First-principles data

hybrid DFT (HSE06) run on zinc-blende InP [F-43m], Se on P's site next to a vacancy of P, charge +1, spin 1/2, about C1 symmetry, nucleus: Se with 4 In at 2.67 to 3.10 Å, part of the defect, 6.17 Å from the atom with the most spin (remark: this charge is never the stable one; the isotropic part lacks core polarization; in a test radical the isotropic part was over 25% off the all-electron value) finished: smallest-magnitude principal Se-77 HFCC = 135 MHz, intermediate-magnitude principal value of the ⁷⁷Se hyperfine tensor = 137 MHz, selenium-77 hyperfine interaction tensor eigenvalue with the largest absolute value = 150 MHz